crystal & symmetry & case & method & remark & result \\
\hline
FeF$_{3}$ & Pmma & - & r2SCAN+U & - & magnetization M 0.00 μ_B/atom \\
BiRuO$_{3}$ & Cc & - & DFT (r2SCAN) & - & average volume per atom 12.3 Å³ per atom \\
LaFe5P3 & Cmcm & - & DFT (PBEsol) & - & elastic shear modulus 87 GPa; E-modulus 226 GPa \\
CrMn$_{2}$Pd & Pmma & - & DFT (r2SCAN) & - & average volume per atom 14.5 Å³ per atom \\
Ti$_{3}$Se & Pm-3n & - & DFT (r2SCAN) & the magnetic order is undecided & maximum on-site magnetic moment 0.21 Bohr magnetons; J$_{s}$ 0.00 T; magnitude of the spin polarisation of the Fermi-level density of states 0.00 %; energy gain of the FM state over the most stable alternative spin configuration -2 meV per magnetic atom \\
Pd$_{14}$InTe & P4/mmm & - & DFT (r2SCAN) & - & magnetization M 0.00 μ_B/atom \\
Mn$_{3}$Pd & P6$_{3}$/mmc & (30-31) surface & DFT (r2SCAN) & - & workfunction 4.24 eV \\
YBiO$_{4}$ & P2/c & (1 1 0) surface & DFT (r2SCAN) & - & specific surface energy 1.02 J/m2 \\